Compound  Symmetry  System  Method  Remark  Result
IrIn<sub>6</sub>  P4/mmm  under 4 GPa pressure  HISS  doubtful  DOS within ~0.2 eV of E<sub>F</sub> 0.393 states/eV per atom
RhRu  Pm-3m  -  HSE06 hybrid DFT  doubtful  formation enthalpy 0.28 eV/atom